Computed values

With MVS, we obtain for tetragonal RuCoCuAl [P4mm, #99] (+3% shear strain between [001] and [110]) a magnetic moment of 0.6 Bohr magnetons per atom.

Calculations on monoclinic Mn₂Pd₃Ni [C2/m, #12] (-2.4% uniaxial strain along [010]) with r²SCAN yield a magnetic moment of 1.6 Bohr magnetons per atom.

With GGA-PBEsol, we obtain for tetragonal RhCo₃Ni₂Al₆ [I4/mmm, #139] a magnetic moment of 0.1 Bohr magnetons per atom.

Calculations on tetragonal Mn₃CoNi₄ [P4/mmm, #123] with OFR2 yield a magnetic moment of 1.1 Bohr magnetons per atom.

Calculations on cubic Cr₄AgHgSe₈ [F4̄3m, #216] (spins up-up-down-down) with DFT-LDA yield a magnetic moment of 0.0 Bohr magnetons per atom.

Calculations on tetragonal IrCo₃Ag₃Cu [P4̄m2, #115] with DFT-LDA yield a magnetic moment of 0.7 Bohr magnetons per atom.

With GGA-PBEsol, we obtain for antifluorite K₂ReCl₆ [Fm3̄m, #225] (-1.5% uniaxial strain along [001]) (remark: not the ground state) a magnetic moment of 0.3 Bohr magnetons per atom.

Calculations on triclinic Mg₂CdCo₂O₅ [P1, #1] with r²SCAN yield a magnetic moment of 0.0 Bohr magnetons per atom.

Calculations on cubic CrIr₃ [Pm3̄m, #221] (+1.5% shear strain between [110] and [001]) with HSE yield a magnetic moment of 0.4 Bohr magnetons per atom.

With GGA-PBEsol, we obtain for rhombohedral Hf₂Cr₃Fe [R3̄m, #166] a magnetic moment of 0.1 Bohr magnetons per atom.

Calculations on monoclinic FeGaI₆ [Cm, #8] (at 1 GPa) with PBEsol0 yield a magnetic moment of 0.6 Bohr magnetons per atom.

Calculations on ThSi2-type PuSi₂ with GGA-PBEsol (remark: not the ground state) yield a magnetic moment of 1.8 Bohr magnetons per atom.